{"formula": "layered Ruddlesden-Popper perovskite Sr4Ti3O10", "case": "(001) film clamped to the lattice of SrVO3, space group Cmce", "xc": "r2SCAN+rVV10", "remark": "not checked against measurements", "normalised weight w_O at the valence band edge": 0.97, "CBM Ti fraction": 0.95}
{"formula": "a-Si3N4 slab terminated by NH2 (4.3 nm⁻²) and NH (4.3 nm⁻²)", "case": "inhibitor layer of pivalic acid (bound by tBuCOOH + NH2* → C5H9O2* + NH3), surface cell area 1.16 nm²", "xc": "rev-vdW-DF2//r2SCAN+rVV10", "remark": "r2SCAN+rVV10 missed its lab check on layers' densities and losses; one patch of a glass that a learned potential made; the slab has a lower form", "reaction energy per molecule for raising the grafting density from 0 to 0.9 nm⁻² [eV]": -0.80, "reaction energy per molecule for raising the grafting density from 0.9 to 1.7 nm⁻² [eV]": -0.66, "reaction energy per molecule for raising the grafting density from 1.7 to 2.6 nm⁻² [eV]": -0.55, "reaction energy per molecule for raising the grafting density from 2.6 to 3.4 nm⁻² [eV]": -0.19, "reaction energy per molecule for raising the grafting density from 3.4 to 4.3 nm⁻² [eV]": 2.64}
{"formula": "bare (-111) surface of monoclinic HfO2", "case": "ligand transfer O* + PCl3 → O-PCl2* + Cl*, which hands Cl to a top Hf atom (originally bonded to 6 O), 1.31 nm² supercell", "xc": "HSE06-D3(BJ)//r2SCAN+rVV10", "remark": "not checked against measurements; the ligand ends on another atom", "reaction energy from the separated reactants to the product [eV]": -3.05, "reaction energy relative to the separated reactants, at the most favorable site found [eV]": -3.15}
{"formula": "the second transition state in the aqueous cleavage of the Si-N bond of Si(NH2)3-NHSiF3 (a cluster model of silicon nitride) by H3PO4", "case": "3 further explicit waters, etchant at 1 mol/L, associative path; at this point: 3 H transfers", "xc": "B3LYP-D4/C-PCM", "internuclear distance of the scissile Si–N bond to the leaving group [Å]": 1.762, "magnitude of the unstable-mode frequency [cm^-1]": 702}
{"formula": "CH3O(ads) → HCHO(ads) + H(ads) on Al-terminated γ-TiAl(110)", "xc": "rev-vdW-DF2", "remark": "not checked against measurements", "energy change of the surface reaction, each species adsorbed on its own [eV]": -0.17}
{"formula": "gas-phase reaction TiI4 + NH3 → TiI3(NH2) + HI", "xc": "transition-state theory on PBE0-D3(BJ)", "remark": "not checked against measurements; the saddle lies below the separated products; the barrier from the reactants' complex may be much higher", "log10 of the effective first-order rate constant in s⁻¹ for 100 Pa of coreactant at 200 °C": -2.5, "log10 of the effective first-order rate constant in s⁻¹ for 100 Pa of coreactant at 300 °C": -1.4, "log10 of the effective first-order rate constant in s⁻¹ for 100 Pa of coreactant at 400 °C": -0.6}
{"formula": "wurtzite BeO with Mg on 50% of the cation sites", "case": "stress-free, one quasi-random Be24Mg24O48 cell, single domain", "xc": "LDA", "remark": "not checked against measurements", "elastic stiffness C11 [GPa]": 238, "elastic stiffness C12 [GPa]": 119, "elastic stiffness C13 [GPa]": 121, "elastic stiffness C33 [GPa]": 190, "elastic stiffness C44 [GPa]": 89}
{"formula": "substitutional Cl on the Al site at the Σ3 (111)[1-10] symmetric tilt grain boundary of CsCl-type IrAl", "case": "area per solute atom of 0.62 nm²", "xc": "RPBE", "remark": "not checked against measurements; the fracture surfaces are metastable", "ΔW_sep per solute atom (Rice-Wang), as-cleaved solute site, negative for embrittlement [eV]": -3.03}
{"formula": "[Ru(OH)3(H2O)3]⁺ cation in water", "case": "six-coordinate octahedral, total spin 1", "xc": "ωB97M-V/SMD//B3LYP-D4 with no outer waters", "intrinsic atomic orbital (IAO) charge of the Ru atom [e]": 1.66, "IAO group charge averaged over the water ligands [e]": 0.18, "⟨q_IAO⟩ of the OH ligands [e]": -0.41, "charge of the most positive hydrogen atom in the intrinsic atomic orbital basis [e]": 0.447, "spin population on Ru": 1.59}
{"formula": "F-43m 3C-SiC with Ga impurities filling 6.25% of the C sites (N_Ga = 3.0×10²¹ cm⁻³)", "case": "neutral dopants in a periodic supercell, lattice constants fixed at the undoped r2SCAN values, -43m site symmetry", "xc": "r²SCAN", "remark": "not checked against measurements", "average bond length around Ga [Å]": 2.159, "displacement Δr of Ga relative to the host lattice site [Å]": 0.00, "mean radius R1 of the replaced atom's first coordination shell in the dopant-free host [Å]": 1.887}
{"formula": "amorphous InGaZnO4 (cooled at 270 K/ps)", "case": "In atom (bonded to 5 O; 3.32 Å from the defect) at an O vacancy holding one H (charge -1; as H on metal; the missing O was bonded to 2 In and 1 Ga; nearest metals Zn at 1.7 Å, In at 2.0 Å, In at 2.5 Å, Zn at 3.0 Å and Ga at 3.5 Å)", "xc": "HSE06 on r2SCAN geometries", "remark": "such values missed their lab check, which had only other elements; a learned potential made the glass; it may ionize in a larger cell; metals trap two of the electrons, and in HSE06 such forms are almost never as stable as charge +1", "¹¹⁵In quadrupole coupling C_Q (eQV_zz/h) [MHz]": 234}
{"formula": "α-cristobalite SiO2(101) with 4.9 Q3 silanols (single Si-OH) per nm²", "case": "reaction O-H* + RuCp2 → O-Ru(C5H5)* + CpH (first ligand exchange), 1.63 nm² supercell", "xc": "transition-state theory on rev-vdW-DF2//r2SCAN+rVV10", "remark": "r2SCAN+rVV10 missed its lab check on barriers; the products lie above the transition state", "log10(k/s⁻¹) from the adsorbed state at 100 °C": -9.9, "log10(k/s⁻¹) from the adsorbed state at 200 °C": -5.1, "log10(k/s⁻¹) from the adsorbed state at 300 °C": -2.0, "log10(k/s⁻¹) from the adsorbed state at 400 °C": 0.1}